Computed values

formula	symmetry	case	method	remark	result
HfSiO4	I41/amd	Al on Si's site next to F on O's site, charge -1, spin 1/2, about Cs symmetry, nucleus: O with 1 Si at 1.60 Å and 2 Hf at 2.18 to 2.19 Å, 2.18 Å from the atom with the most spin, mean of 2 alike	r2SCAN on HSE06 geometries	this charge is never the stable one; the sign means little, as η is near 1	¹⁷O quadrupolar coupling constant C_Q 2.44 MHz
amorphous In-Ga-Zn oxide (In:Ga:Zn = 2:3:1)	-	O atom (bonded to 1 In, 1 Ga and 1 Zn; 2.78 Å from the defect) at an O vacancy with one H 2.0 Å away (charge -1; as H on metal; the missing O was bonded to 1 In and 2 Ga; the metals nearest to the vacant site are In at 1.5 Å, Ga at 2.0 Å, Ga at 2.6 Å, Zn at 3.3 Å and Ga at 3.4 Å)	DFT-r2SCAN	not checked against measurements; a learned potential made the glass; it may ionize in a larger cell; metals trap two of the electrons, and in HSE06 such forms are almost never as stable as charge +1; without the cell's charged background, about 0.2 eV higher per unit of positive charge; with the core hole its sign may differ	O 1s binding energy shift in the initial-state approximation, relative to the O mean in the pristine film -0.36 eV; initial-state ΔBE(O 1s) vs. the same atom without the defect -0.09 eV
H3PO4-assisted Si-O hydrolysis step in aqueous etching of SiO2 (modeled by the Si(OSiH3)2F-OSiH3 cluster)	-	3 additional explicit water molecules, 1 M etchant, associative mechanism	r2SCAN-D4/SMD//B3LYP-D4	this method missed its lab check	G_rel of intermediate 2 (adduct, 25 °C, reference: reactants at infinite separation) 44.9 kJ mol⁻¹
Ni(tmeda)Cl2 adsorbed on Ni/Si-terminated NiSi(111) precovered with 7.8 Ni per nm²	-	1.54 nm² cell, tmeda: tetramethylethylenediamine	r2SCAN+rVV10//rev-vdW-DF2	the same calculation in rev-vdW-DF2 missed its lab check on clean surfaces; an adsorbed state may be short-lived; it may split as it lands; may be bound too weakly, as this method favours another spin	adsorption energy E_ads (negative = bound) -2.61 eV
glassy WO3	-	reaction W-O + HBr → W-Br + H-O of one molecule with one W-O bond, single 2.02 Å bond picked for low TS energy, attacked W 5-fold coordinated by O, leaving O 2-fold coordinated by W, bond angle at that O 145°	r2SCAN on r2SCAN+rVV10 geometries	the same calculation in r2SCAN+rVV10 missed its lab check on reaction energies; a learned potential made the glass; other bonds change too; its cells are open ones, with large voids; the search is unsure in glasses with a metal; the molecule splits at another bond first; the attacked bond doesn't fully break	overall reaction energy from the free gas molecule and guest-free glass to the product (negative if downhill) -0.54 eV
iridium	Fm-3m	solute In on the (111) surface, (332) vicinal, no reconstruction, step B (close-packed, triangular microfacet), 12.5 Å terraces, 1 In/8.1 Å of step	RPBE on rescaled PBEsol geometries	the same calculation in r2SCAN+rVV10 missed its lab check	energy gain on moving from the preferred terrace site to the preferred step site (positive if more stable at the step) 0.56 eV; ΔE_step per unit step length (In, terrace → step) -68 meV/Å; dilute-limit Boltzmann estimate of log10(best step site occupancy/best terrace site occupancy) at 25 °C 9.5; dilute-limit Boltzmann estimate of log10(best step site occupancy/best terrace site occupancy) at 200 °C 6.0; dilute-limit Boltzmann estimate of log10(best step site occupancy/best terrace site occupancy) at 400 °C 4.2
antiferroelectric lead zirconate	-	substitutional Fe on the Zr site (Fe_Zr)	r2SCAN with HSE06 band edges	such peaks were too low in GaN; this method missed its lab check on levels	peak emission energy E_em for hole capture at charge -2 (if radiative) 1.89 eV
clean (001) face of TiSi2 in the C54 structure	-	Br atom (bonded to Ti, and to Ti of the surface; Br-Ti 2.52 Å, Br-surface Ti 2.58 Å; one of 2 alike) of intact adsorbed TiBr4, adsorbed at a surface density of 0.64 × 10¹⁴ per cm²	r2SCAN ΔSCF on r2SCAN+rVV10 geometries	not checked against measurements; the thin slab distorts; the surface is metastable, as it has a lower form; partly dissociated, with a bond stretched by over 18%	Br 3d5/2 binding energy shift relative to Br bonded to Ti in gas-phase TiBr4 (work function of the adsorbate-free surface added) -2.83 eV; Br 3d5/2 BE shift, initial-state part (adsorbate-free surface WF added, reference: Br bonded to Ti in gas-phase TiBr4) -0.82 eV; electronic relaxation part of the work-function-corrected bromine 3d5/2 XPS shift vs. Br attached to Ti in TiBr4 vapour (Φ of the adsorbate-free surface added) -2.01 eV
bond scission of adsorbed C2H5 that gives C2H4* and H* on rhodium (100)	-	-	rev-vdW-DF2	not checked against measurements	Δ_rE for separately adsorbed species -0.43 eV
m-hafnium oxide	-	substitutional Zr on the Hf site neighboring substitutional Ca on the Hf site (Zr_Hf–Ca_Hf), charge -1, spin 1/2, about C1 symmetry, nucleus: Hf with 7 O at 2.04 to 2.24 Å, 3.2 Å from the atom with the most spin	DFT-HSE06	this charge is never the stable one	Voronoi atomic spin population ρ -0.003 electrons; d-orbital spin population in the atom's PAW sphere -0.002 electrons
6-coordinate surface site on α-AlF3(01-12)	-	reaction Al(CO)* + 3 F* → Al vacancy + AlF3(CO)(g) at a top Al atom (originally bonded to 6 F), 1.92 nm² supercell	rev-vdW-DF2//r2SCAN+rVV10	not checked against measurements; a state may be metastable	E_des(etch product) 4.49 eV
clean Pt(111)	-	ordered monolayer of the carboxylic acid C13H26O2 (R-COOH → RCOO* + ½ H2, R = dodecyl), areal density 3.75 nm⁻², 1-molecule supercell	rev-vdW-DF2	-	n(gauche) for the tail bonds 0 per cell; mean number of adsorbate–substrate bonds 2 per molecule; mean O_ads–Pt_surf bond length 2.12 angstrom